Computed values

formula & case & functional & remark & result \\
\hline
magnesium-doped GaAs (F-43m) with a dopant concentration of 6.9×10²⁰ atoms/cm³ (3.12% of the gallium replaced) & periodically doped with neutral impurities, r2SCAN cell parameters from before doping, excluding SOC & LAK on r2SCAN geometries & not checked against measurements & Fermi level position below the VBM in a rigid-band model of the undoped host with the same number of holes 0.222 eV; N(E$_{F}$) of the undoped host with rigid bands at the same hole concentration 4.9e+21 per eV per cm³ \\
In-doped SiGe (F-43m, 6.25% of Si sites substituted, 1.5×10²¹ cm⁻³) & chemically ordered alloy, periodic neutral impurities, r2SCAN lattice of the undoped host, spin-orbit coupling neglected & TASK on r2SCAN geometries & not checked against measurements & Fermi level position below the valence band maximum 0.440 eV; distance of the Fermi level below the bottom of the conduction band 1.366 eV \\